Calculated properties

Sc3InN4 (Cmmm) / DFT-PBEsol / E_rel (reference: C2/m ordering, 42% unlike pairs) 3.059 meV per atom
Mg3ZnO4 (Cmmm) / SCAN (remark: doubtful: it includes the strain energy of another functional's geometry) / E_rel (reference: C2/m ordering, 42% unlike pairs) 0.678 meV per atom
Y₃InN₄ (Cmmm) / revPBE (remark: doubtful: it includes the strain energy of another functional's geometry) / E_rel (reference: C2/m ordering, 42% unlike pairs) 1.070 meV per atom
Hf₃NbN₄ (C2/m), C2/m ordered phase, 46% dissimilar pairs / PET-MAD-S 1.6 (machine-learned potential) / E_rel (reference: C2/m ordering, 42% unlike pairs) 0.798 meV per atom
Lu₃InN₄ (C2/c) / DFT-PBEsol / E_rel (reference: C2/m ordering, 42% unlike pairs) -0.419 meV per atom
Ta₃WC₄ (C2/m), C2/m ordered phase, 46% dissimilar pairs / PET-MAD-S 1.6 (machine-learned potential) / E_rel (reference: C2/m ordering, 42% unlike pairs) 2.827 meV per atom